Simulation summary

InPd4Sb3 in Imm2 by DFT (r2SCAN) (remark: metallic, and in good metals electrons carry most of the heat) -> Pugh's ratio B/G 3.56, P-wave velocity VP 4.16 km s⁻¹, transverse speed of sound 1.88 km s⁻¹, average sound speed v_avg 2.12 km s⁻¹, Debye characteristic temperature 231 K, κ_min 0.59 W/mK
Ti6AgBi2 in P-62m by DFT (r2SCAN) (remark: metallic, and in good metals electrons carry most of the heat) -> Pugh's ratio B/G 2.60, P-wave velocity VP 4.51 km s⁻¹, transverse speed of sound 2.27 km s⁻¹, average sound speed v_avg 2.55 km s⁻¹, Debye characteristic temperature 283 K, κ_min 0.70 W/mK
Ca4AsPO in I4mm by DFT (r2SCAN) -> Pugh's ratio B/G 1.37, P-wave velocity VP 6.42 km s⁻¹, transverse speed of sound 3.91 km s⁻¹, average sound speed v_avg 4.32 km s⁻¹, Debye characteristic temperature 458 K, κ_min 1.0 W/mK
Bi2Se3 in P21/m by r2SCAN+rVV10 -> Pugh's ratio B/G 2.30, P-wave velocity VP 2.65 km s⁻¹, transverse speed of sound 1.39 km s⁻¹, average sound speed v_avg 1.56 km s⁻¹, Debye characteristic temperature 148 K, κ_min 0.31 W/mK; vs experimental value: Bi2Se3 (R-3m): Debye temperature = 182 K (0 K)
CrMoO3 in R-3 by r2SCAN+U -> Pugh's ratio B/G 2.38, P-wave velocity VP 7.44 km s⁻¹, transverse speed of sound 3.86 km s⁻¹, average sound speed v_avg 4.32 km s⁻¹, Debye characteristic temperature 582 K, κ_min 1.7 W/mK
AuTi4C2 in Cmcm by DFT (r2SCAN) (remark: metallic, and in good metals electrons carry most of the heat) -> Pugh's ratio B/G 1.78, P-wave velocity VP 6.75 km s⁻¹, transverse speed of sound 3.82 km s⁻¹, average sound speed v_avg 4.25 km s⁻¹, Debye characteristic temperature 533 K, κ_min 1.4 W/mK
Cr2Ti4Ge5 in Ibam by DFT (r2SCAN) (remark: metallic, and in good metals electrons carry most of the heat) -> Pugh's ratio B/G 1.29, P-wave velocity VP 6.08 km s⁻¹, transverse speed of sound 3.75 km s⁻¹, average sound speed v_avg 4.14 km s⁻¹, Debye characteristic temperature 498 K, κ_min 1.2 W/mK
Ta2Th2O9 in C2221 by DFT (r2SCAN) -> Pugh's ratio B/G 2.46, P-wave velocity VP 5.58 km s⁻¹, transverse speed of sound 2.86 km s⁻¹, average sound speed v_avg 3.21 km s⁻¹, Debye characteristic temperature 407 K, κ_min 1.1 W/mK
AuAg3Se2 in R32 by DFT (r2SCAN) -> Pugh's ratio B/G 6.41, P-wave velocity VP 2.95 km s⁻¹, transverse speed of sound 1.06 km s⁻¹, average sound speed v_avg 1.20 km s⁻¹, Debye characteristic temperature 127 K, κ_min 0.36 W/mK
NiFeLaSi2 in I-4m2 by DFT (r2SCAN) (remark: metallic, and in good metals electrons carry most of the heat) -> Pugh's ratio B/G 1.62, P-wave velocity VP 5.73 km s⁻¹, transverse speed of sound 3.33 km s⁻¹, average sound speed v_avg 3.70 km s⁻¹, Debye characteristic temperature 431 K, κ_min 1.1 W/mK
Ga2NiGeO6 in C2/c by r2SCAN+U -> Pugh's ratio B/G 2.33, P-wave velocity VP 7.16 km s⁻¹, transverse speed of sound 3.74 km s⁻¹, average sound speed v_avg 4.18 km s⁻¹, Debye characteristic temperature 571 K, κ_min 1.7 W/mK
Zn2Ba2Si in C2/m by DFT (r2SCAN) (remark: metallic, and in good metals electrons carry most of the heat) -> Pugh's ratio B/G 1.67, P-wave velocity VP 3.45 km s⁻¹, transverse speed of sound 1.99 km s⁻¹, average sound speed v_avg 2.21 km s⁻¹, Debye characteristic temperature 211 K, κ_min 0.42 W/mK
Ag2In2SnS6 in C2/m by DFT (r2SCAN) -> Pugh's ratio B/G 2.01, P-wave velocity VP 3.54 km s⁻¹, transverse speed of sound 1.94 km s⁻¹, average sound speed v_avg 2.16 km s⁻¹, Debye characteristic temperature 230 K, κ_min 0.53 W/mK
Ni3Pt2Si2 in C2/m by DFT (r2SCAN) (remark: metallic, and in good metals electrons carry most of the heat) -> Pugh's ratio B/G 3.28, P-wave velocity VP 5.13 km s⁻¹, transverse speed of sound 2.39 km s⁻¹, average sound speed v_avg 2.69 km s⁻¹, Debye characteristic temperature 347 K, κ_min 1.0 W/mK
Zr2Co2Cu in Immm by DFT (r2SCAN) (remark: metallic, and in good metals electrons carry most of the heat) -> Pugh's ratio B/G 3.56, P-wave velocity VP 5.05 km s⁻¹, transverse speed of sound 2.28 km s⁻¹, average sound speed v_avg 2.57 km s⁻¹, Debye characteristic temperature 308 K, κ_min 0.86 W/mK
GaCuP2Cl4 in Ccce by r2SCAN+rVV10 -> Pugh's ratio B/G 2.04, P-wave velocity VP 2.88 km s⁻¹, transverse speed of sound 1.57 km s⁻¹, average sound speed v_avg 1.75 km s⁻¹, Debye characteristic temperature 180 K, κ_min 0.40 W/mK
Ni6Mo2P3 in Pmmn by DFT (r2SCAN) (remark: metallic, and in good metals electrons carry most of the heat) -> Pugh's ratio B/G 2.91, P-wave velocity VP 6.46 km s⁻¹, transverse speed of sound 3.14 km s⁻¹, average sound speed v_avg 3.53 km s⁻¹, Debye characteristic temperature 465 K, κ_min 1.4 W/mK
ZnPd3B in Cc by DFT (r2SCAN) (remark: metallic, and in good metals electrons carry most of the heat) -> Pugh's ratio B/G 4.09, P-wave velocity VP 4.55 km s⁻¹, transverse speed of sound 1.95 km s⁻¹, average sound speed v_avg 2.21 km s⁻¹, Debye characteristic temperature 276 K, κ_min 0.83 W/mK
Zn4PtRh3 in P4/mmm by DFT (r2SCAN) (remark: metallic, and in good metals electrons carry most of the heat) -> Pugh's ratio B/G 2.43, P-wave velocity VP 5.10 km s⁻¹, transverse speed of sound 2.63 km s⁻¹, average sound speed v_avg 2.94 km s⁻¹, Debye characteristic temperature 368 K, κ_min 1.0 W/mK
Pt2Mg2Y in I4/mmm by DFT (r2SCAN) (remark: metallic, and in good metals electrons carry most of the heat) -> Pugh's ratio B/G 4.50, P-wave velocity VP 3.82 km s⁻¹, transverse speed of sound 1.58 km s⁻¹, average sound speed v_avg 1.79 km s⁻¹, Debye characteristic temperature 197 K, κ_min 0.53 W/mK
VCu2S4 in P-42m by r2SCAN+rVV10 (remark: metallic, and in good metals electrons carry most of the heat) -> Pugh's ratio B/G 2.30, P-wave velocity VP 3.59 km s⁻¹, transverse speed of sound 1.88 km s⁻¹, average sound speed v_avg 2.11 km s⁻¹, Debye characteristic temperature 229 K, κ_min 0.55 W/mK
Zn2Rh3Mg in P4/mmm by DFT (r2SCAN) (remark: metallic, and in good metals electrons carry most of the heat) -> Pugh's ratio B/G 2.14, P-wave velocity VP 5.37 km s⁻¹, transverse speed of sound 2.88 km s⁻¹, average sound speed v_avg 3.21 km s⁻¹, Debye characteristic temperature 399 K, κ_min 1.1 W/mK
Al2InC in P63/mmc by DFT (r2SCAN) (remark: metallic, and in good metals electrons carry most of the heat) -> Pugh's ratio B/G 1.73, P-wave velocity VP 6.14 km s⁻¹, transverse speed of sound 3.51 km s⁻¹, average sound speed v_avg 3.90 km s⁻¹, Debye characteristic temperature 473 K, κ_min 1.2 W/mK
Sr2TiNbO6 in P4/mmm by r2SCAN+U (remark: metallic, and in good metals electrons carry most of the heat) -> Pugh's ratio B/G 1.75, P-wave velocity VP 7.79 km s⁻¹, transverse speed of sound 4.44 km s⁻¹, average sound speed v_avg 4.93 km s⁻¹, Debye characteristic temperature 631 K, κ_min 1.7 W/mK
Ni2YLaSi2 in P-3m1 by DFT (r2SCAN) (remark: metallic, and in good metals electrons carry most of the heat) -> Pugh's ratio B/G 2.65, P-wave velocity VP 5.21 km s⁻¹, transverse speed of sound 2.61 km s⁻¹, average sound speed v_avg 2.93 km s⁻¹, Debye characteristic temperature 325 K, κ_min 0.81 W/mK
GaTaO4 in Pna21 by DFT (r2SCAN) -> Pugh's ratio B/G 2.48, P-wave velocity VP 6.35 km s⁻¹, transverse speed of sound 3.25 km s⁻¹, average sound speed v_avg 3.64 km s⁻¹, Debye characteristic temperature 493 K, κ_min 1.5 W/mK
Zn3Ni2Ti3 in P-62m by DFT (r2SCAN) (remark: metallic, and in good metals electrons carry most of the heat) -> Pugh's ratio B/G 2.40, P-wave velocity VP 5.66 km s⁻¹, transverse speed of sound 2.93 km s⁻¹, average sound speed v_avg 3.28 km s⁻¹, Debye characteristic temperature 402 K, κ_min 1.1 W/mK
GaAlSb2 in P-4m2 by r2SCAN+rVV10 -> Pugh's ratio B/G 1.70, P-wave velocity VP 4.54 km s⁻¹, transverse speed of sound 2.61 km s⁻¹, average sound speed v_avg 2.90 km s⁻¹, Debye characteristic temperature 281 K, κ_min 0.58 W/mK
Ag2MgTiS4 in I-4 by DFT (r2SCAN) -> Pugh's ratio B/G 4.68, P-wave velocity VP 4.50 km s⁻¹, transverse speed of sound 1.84 km s⁻¹, average sound speed v_avg 2.08 km s⁻¹, Debye characteristic temperature 219 K, κ_min 0.57 W/mK
PtCrRhO6 in P-31c by DFT (r2SCAN) (remark: metallic, and in good metals electrons carry most of the heat) -> Pugh's ratio B/G 2.32, P-wave velocity VP 6.79 km s⁻¹, transverse speed of sound 3.55 km s⁻¹, average sound speed v_avg 3.97 km s⁻¹, Debye characteristic temperature 549 K, κ_min 1.7 W/mK
epsilon-Lu2S3 by DFT (r2SCAN) -> Pugh's ratio B/G 2.36, P-wave velocity VP 4.52 km s⁻¹, transverse speed of sound 2.35 km s⁻¹, average sound speed v_avg 2.63 km s⁻¹, Debye characteristic temperature 273 K, κ_min 0.62 W/mK; vs experimental value: Debye temperature = 266 K (ε, Al2O3 structure)
TiYGe3 in P63/mmc by DFT (r2SCAN) (remark: metallic, and in good metals electrons carry most of the heat) -> Pugh's ratio B/G 1.81, P-wave velocity VP 5.37 km s⁻¹, transverse speed of sound 3.03 km s⁻¹, average sound speed v_avg 3.37 km s⁻¹, Debye characteristic temperature 374 K, κ_min 0.88 W/mK